Computed values

crystal & space group & case & method & remark & result \\
\hline
trigonal SrBeSbH & P3m1 & - & PET-OMAD-S (machine-learned potential) & without LO-TO splitting & highest zone-center phonon frequency 1451 cm⁻¹ \\
monoclinic Pb$_6$SSe$_5$ & C2/m & -1% biaxial strain in the (100) plane & PET-OMat-S (machine-learned potential) & without LO-TO splitting & highest zone-center phonon frequency 161 cm⁻¹ \\
orthorhombic MgZnO$_2$ & Cmmm & at 1.5 GPa & DFT-r2SCAN & - & longest distance from Zn to its first shell of neighbours 2.004 Å; change in volume -1.160 % \\
tetragonal Zn$_2$SnGeN$_4$ & I-4 & - & DFT-HSE06 & - & calculated smallest direct gap 2.027 eV \\
2H-BaNiO3 & P63/mmc & -3% uniaxial strain along [0001] & SevenNet-0 (machine-learned potential) & - & energy relative to the unstrained cell 6.874 meV/atom; uniaxial stress, positive in tension -5.371 GPa \\
Ta3W6NbCo2 & Immm & - & DFT-r2SCAN & - & net magnetic moment 0.3 μB per atom \\
triclinic Pb$_2$Hg$_4$Se$_3$S$_3$ & P1 & +3% biaxial strain in the (001) plane, other dimensions held & DFT-PBEsol & without LO-TO splitting & highest zone-center phonon frequency 252 cm⁻¹ \\
tetragonal ZrCo$_2$Sb$_2$ & I4/mmm & - & DFT-PBEsol & - & bulk modulus 136 GPa \\